DFT results

| Compound | Space group | System | Functional | Result |
|---|---|---|---|---|
| FePt2 | I41/amd, no. 141 | - | r2SCAN | volume per atom 14.4 Å^3/atom |
| gamma-CuMoO4 | P-1 | (01-1) surface | r2SCAN | ionization potential (IP) 7.56 eV |
| T1-Mo5Si3 | - | (211) slab | r2SCAN | WF 4.56 eV |
| Li7In2 | P-3m1, no. 164 | - | r2SCAN | mass density 2.79 g/cm³; energy relative to competing phases 8 meV/atom; atomization energy per atom 2.02 eV atom⁻¹; DOS at the Fermi level 0.45 per eV per atom |